formula & case & method & result \\
\hline
wurtzite AlN & S$_\text{N}$-S$_\text{N}$, charge -1, spin 1/2, about Cs symmetry, nucleus: Al with 3 N at 1.89 to 1.90 Å and 1 S at 2.25 Å, with the most spin & DD-PBE0 on HSE06 geometries & ²⁷Al quadrupolar coupling constant 2.30 MHz; Voronoi spin population of the atom 0.298 electrons \\
sapphire (Al$_{2}$O$_{3}$) & La$_\text{Al}$-La$_\text{Al}$, charge -1, spin 1/2, about C1 symmetry, nucleus: Al with 6 O at 1.80 to 2.06 Å, 3.39 Å from the atom with the most spin & HSE06 & ²⁷Al quadrupolar coupling constant -11.6 MHz; EFG asymmetry parameter η 0.15; Voronoi spin population of the atom 0.006 electrons; atomic s spin population ρ$_{s}$ (PAW sphere) 0.004 electrons; p-orbital spin population in the atom's PAW sphere 0.002 electrons; N$_{d}$↑ − N$_{d}$↓ in the atom's PAW sphere 0.001 electrons \\